Simulation summary

transition-state theory on rev-vdW-DF2//r²SCAN+rVV10 predicts that tetrakis(ethylmethylamido)hafnium adsorbed on clean ruthenium (0001) surface (1.01 nm² surface unit cell, gas-phase pressure of 10 Pa) (remark: this method missed its lab check on desorption; crowded by its periodic images) has a common logarithm of the fraction of sites occupied by the intact molecule at equilibrium at 250 °C, disregarding reactions of 0.0.
ωB97M-V//r²SCAN+rVV10 with a CCSD(T) cluster correction gives the reaction Si-H* + SiH2I2 → Si-SiH2I* + HI (ligand exchange on a hydrogen-ended surface) on dimerized Si(100)-(2×1), θ(H) = 1 ML, one H on every dimer atom (1.18 nm² supercell) (remark: not checked against measurements) an E_ads of the unreacted molecule (negative = bound) of -0.49 eV, an energy change on going from the separated reactants to the separated products of 0.32 eV, an E(adsorbed products) − E(separated reactants), before desorption of 0.12 eV and a desorption energy of the gas-phase product of 0.20 eV.